[r²SCAN+rVV10] ScIr3B [Pm-3m], (1 1 0) slab: work function φ = 4.72 eV
[r²SCAN] Sc4Te5 [C2/m]: compression modulus = 48 GPa
[r²SCAN] Mn5Al [P2/m], (1 0 1) slab (remark: perhaps lowered by a distortion): surface energy γ = 1.69 J m⁻²
[r²SCAN+rVV10] BiSb2Te3 [P-3m1]: average volume per atom = 33.4 Å³ per atom
[r²SCAN] Mn5B6 [Cmmm]: crystal elongation from the Wulff construction = 1.02, flatness of the Wulff construction = 1.013, weighted surface energy of the Wulff shape = 2.35 J m⁻², 5 nm particle formation energy = -0.255 eV/atom
[r²SCAN+U] rutile MoO2 [P42/mnm]: magnetic moment = 0.67 μB per atom
[r²SCAN+rVV10] InSb3Te6 [P21/m]: magnetic moment = 0.00 μB per atom
[G0W0 with the Wannier-Mott model (from r²SCAN)] Ag2HgGeTe2S2 [C2] (remark: with the binding by the Wannier-Mott model): theoretical G0W0+BSE optical gap = 0.83 eV, energy of the lowest-lying direct excitonic state at the G₀W₀+BSE level = 0.83 eV